DFT results

the reaction AlFI2* → AlFI* + I* on Al-terminated Ni2Al3(10-11) was studied in RPBE//rev-vdW-DF2, where its forward activation barrier from the adsorbed reactant equals 0.33 eV and its transition-state level on the energy profile, with the gas-phase reactant as zero equals -1.62 eV.
the reaction NbH3Cp2(g) + 4 SiH3Cl(g) → NbSi2(s) + 2 CpH(g) + 2 SiH2Cl2(g) + 9/2 H2(g) was studied in optB88-vdW//rev-vdW-DF2 (remark: this method missed its lab check, putting depositions too far uphill), where its ΔE_el for the reaction equals -0.59 eV, its free energy change of the reaction at 200 °C, 1 bar of each gas equals -2.62 eV, its free energy change of the reaction at 300 °C, 1 bar of each gas equals -3.04 eV and its free energy change of the reaction at 400 °C, 1 bar of each gas equals -3.45 eV.
Zr_Ta in tantalum hemicarbide (space group #164) (chemical potentials bounded by the elemental phases or spontaneous vacancy formation, competing compounds not considered) was studied in RPBE on r2SCAN geometries (remark: not checked against measurements), where its defect formation energy of dissolved Zr, Ta-rich chemical potentials, bulk Zr reference equals 0.21 eV and its defect formation energy of dissolved Zr, C-rich chemical potentials, bulk Zr reference equals -0.78 eV.
A Zn atom (neighbours O at 1.92, 2.01, 2.14 and 2.25 Å; H at 1.69 Å; nearest metal Zn at 2.80 Å; 1.69 Å from the defect) at an O vacancy holding one H (charge +1; as H on metal; the missing O was bonded to 1 In and 3 Zn; nearest metals Zn at 1.7 Å, Zn at 2.0 Å, Zn at 2.3 Å, In at 2.8 Å and In at 3.1 Å) in amorphous indium zinc oxide with an atomic In:Zn ratio of 1:2 was studied in LAK on r2SCAN geometries (remark: such values missed their lab check; a learned potential made the glass; includes a lasting rearrangement of the glass), where its C_Q (e²qQ/h) of ⁶⁷Zn equals -23.1 MHz and its η_Q equals 0.62.
Within ωB97M-V/C-PCM//B3LYP-D4, the aqueous-phase reaction of HF2⁻ with Ge(GeH3)(OH)F-GeH3 (Ge cluster model) that breaks the Ge-Ge bond (3 additional explicit water molecules, 1 M etchant, associative mechanism) (remark: this method missed its lab check) is found to have a G(reactant complex) − G(separated reactants) at 25 °C of 21.7 kJ/mol, a Gibbs energy change from the separated reactants to the first intermediate (adduct) at 25 °C of 16.1 kJ/mol, a ΔG(IM2) relative to isolated reactants (bond cleaved, new group on central atom, T = 25 °C) of 116.1 kJ/mol, a Gibbs energy ΔG of transition state 3 (hydrogen transfer step) with respect to infinitely separated reactants at 25 °C of 128.0 kJ/mol and a ΔG of the product complex vs. separated reactants (25 °C) of -12.6 kJ/mol.
Within RPBE at r2SCAN's lattice, Si_Hf–Si_Hf in monoclinic hafnia (charge +1, C1 symmetry, local vibrational mode: the highest of 2, mainly a stretch of O-Si) (remark: its lab check passed, but had no case like this) is found to have a harmonic mode frequency ω (96-site supercell, Brillouin zone sampled at one point) of 919 1/cm.
the protonolysis reaction Nb(CH3O)F4(g) + CH3OH(g) → Nb(CH3O)2F3(g) + HF(g) was studied in ωB97X-D3(BJ), where its ΔS_r(T = 298 K, P = 1 bar) equals -22.9 J/(mol K) and its zero-point energy correction to the reaction enthalpy equals -5.7 kJ/mol.
Within harmonic transition-state theory on r2SCAN+rVV10//rev-vdW-DF2, metal–ligand bond cleavage on Ir(100) (Ir(cyclo[C(CH2CH2)CHCHCHCH])(chd)* → Ir(chd)* + cyclo[C(CH2CH2)CHCHCHCH]*) (chd: 1,3-cyclohexadiene) (remark: the same calculation in rev-vdW-DF2 missed its lab check on barriers; an adsorbate's ring lies on the surface, and has nearly left its metal) is found to have a log10 k_fwd (s⁻¹) at 200 °C of 5.8, a log10 k_fwd (s⁻¹) at 300 °C of 7.1 and a log10 k_fwd (s⁻¹) at 400 °C of 8.0.
Within HISS + transition-state theory with a kT/h prefactor, an O vacancy near the interface of amorphous HfO2 on monolayer WS2 (1.6 Å into the amorphous HfO2 from interface 2, total charge +1, reaction: H in the O vacancy → the vacancy + H on a nearby anion) (remark: one path at one site in one model; may include a change elsewhere in the stack; not checked against measurements) is found to have a log10(k_f/s⁻¹) with zero-point energy correction at 125 °C of -24.7 and a log10(k_f/s⁻¹) with zero-point energy correction at 400 °C of -9.1.
the gas-phase ligand exchange Al(CH3)2Cl + Si(CH3)3(N(CH3)2) → Al(N(CH3)2)(CH3)Cl + Si(CH3)4 was studied in r2SCAN-D4//ωB97X-D3(BJ) (remark: not checked against measurements), where its enthalpy change from reactants to products at 298 K equals -39.2 kJ/mol.
a Ge-centred dangling bond with Si₂Ge back-bonds near the SiO2/Si0.5Ge0.5(001) interface with Si0.5Ge0.5 at its own relaxed lattice constant (1.4 Å into the Si0.5Ge0.5 from interface 1, total charge 0, reaction: Ge-H + H2O → Ge-OH + H2) was studied in HSE06 (remark: one path at one site in one model; not checked against measurements), where its initial-state energy E_IS referenced to the isolated neutral passivated dangling bond and H2O(g) equals 0.18 eV, its relative energy of the transition structure (zero: neutral passivated defect alone + gaseous H2O) equals 1.84 eV and its final-state energy relative to the isolated neutral passivated site and gas-phase H2O equals 0.68 eV.
Within r2SCAN ΔSCF on r2SCAN+rVV10 geometries, a surface Al atom (bonded to 5 O, and to Cl of the adsorbate; 0.3 Å below the adsorbate-free surface's top heavy atom) beside intact adsorbed SiMe3Cl on clean α-Al2O3(1-102) surface (surface coverage 0.82 nm⁻²) (remark: its lab check passed, but had no case like this; its calibration, in a metal, may not carry over; at best metastable, as a reacted form is lower) is found to have a BE(Al 2p3/2) relative to E_vac of the surface prior to adsorption (single-line experimental calibration) of 79.41 eV.